We ran r2SCAN+rVV10 on the reaction B-O + HF → B-F + H-O of one molecule with one B-O bond in borosilicate glass with four B to 15 Si (modelled as Si30B8O72) (at one 1.36 Å bond picked as typical, with the attacked B bonded to 3 O, and the leaving O to 1 B and 1 Si at an angle of 125° to the bond, with the molecule beside it, before it reacts) (remark: the glass is a bond-switching model) and found that its internuclear distance r between the attacked boron and the leaving oxygen is 1.35 Å, its B(attacked)–F(molecule) distance is 5.56 Å, its distance between the F of the molecule and the transferred H is 0.95 Å and its distance between the leaving-group oxygen and the transferring hydrogen is 5.03 Å.

We ran r2SCAN+rVV10 on the reaction B-O + HCl → B-Cl + H-O of one molecule with one B-O bond in borophosphosilicate glass with three B and two P to 14 Si (modelled as Si28B6P4O75) (at one 1.38 Å bond picked as typical, with the attacked B bonded to 3 O, and the leaving O to 1 B and 1 P at an angle of 142° to the bond, with the molecule beside it, before it reacts) (remark: the glass is a bond-switching model) and found that its internuclear distance r between the attacked boron and the leaving oxygen is 1.38 Å, its B(attacked)–Cl(molecule) distance is 4.37 Å, its distance between the Cl of the molecule and the transferred H is 1.29 Å and its distance between the leaving-group oxygen and the transferring hydrogen is 4.53 Å.